H-covered Ge(001)-2×1, reaction CH3(g) + H* → CH4(g) (abstraction by a radical) at a surface Sn atom next to Ge, 2.56 nm² simulation cell / RPBE//r²SCAN+rVV10 (remark: r2SCAN+rVV10 missed its lab check on barriers; no saddle was found; the barrier from the intact adsorbed state is unknown) / overall reaction barrier, maximum energy rise from any state to a subsequent state, including product desorption: 0.00 eV